Calculated properties

[HSE06 hybrid DFT] monoclinic Mg2CdZnTe4 (C2): theoretical density = 4.654 g/cm³, average nearest-neighbor distance ⟨dNN⟩ = 2.740 Å, lattice parameter a = 9.068 Å, b-axis lattice constant = 25.57 Å, lattice constant c = 6.406 Å, interaxial angle β in the conventional cell = 134.9 degrees
[DFT (PBEsol)] tetragonal BaNa4Y4 (I4/mmm): theoretical density = 3.177 g/cm³, average nearest-neighbor distance ⟨dNN⟩ = 3.442 Å, lattice parameter a = 12.68 Å, lattice constant c = 3.801 Å, avg. NN distance at the Na site (12 neighbors) = 3.677 Å
[DFT (PBEsol)] tetragonal MgZnHg2Te4 (I-42m): theoretical density = 6.394 g/cm³, average nearest-neighbor distance ⟨dNN⟩ = 2.701 Å, lattice parameter a = 6.413 Å, lattice constant c = 12.65 Å, avg. NN distance at the Zn site (4 neighbors) = 2.637 Å
[r2SCAN meta-GGA] tetragonal ScRh (P4/mmm): theoretical density = 7.420 g/cm³, average nearest-neighbor distance ⟨dNN⟩ = 2.780 Å, lattice parameter a = 3.210 Å, lattice constant c = 3.211 Å, avg. NN distance at the Sc site (12 neighbors) = 2.924 Å
[HSE06 hybrid DFT] rhombohedral BeZn4Se2Te3 (R3m): theoretical density = 5.335 g/cm³, average nearest-neighbor distance ⟨dNN⟩ = 2.495 Å, lattice parameter a = 4.147 Å, lattice constant c = 50.86 Å, avg. NN distance at the Be site (4 neighbors) = 2.490 Å
[r2SCAN meta-GGA] NiAg2Sn4 (C2/m): theoretical density = 8.281 g/cm³, average nearest-neighbor distance ⟨dNN⟩ = 2.664 Å, lattice parameter a = 12.79 Å, b-axis lattice constant = 4.194 Å, lattice constant c = 5.727 Å, interaxial angle β in the conventional cell = 102.0 degrees
[r2SCAN meta-GGA] orthorhombic BaCu2Ga5 (Immm): theoretical density = 6.799 g/cm³, average nearest-neighbor distance ⟨dNN⟩ = 2.556 Å, lattice parameter a = 4.172 Å, b-axis lattice constant = 7.115 Å, lattice constant c = 10.09 Å, avg. NN distance at the Cu site (7 neighbors) = 2.535 Å
[DFT (PBEsol)] Mo3Mn2 (P4/mmm): theoretical density = 9.818 g/cm³, average nearest-neighbor distance ⟨dNN⟩ = 2.587 Å, lattice parameter a = 3.027 Å, lattice constant c = 14.69 Å, avg. NN distance at the Mn site (8 neighbors) = 2.579 Å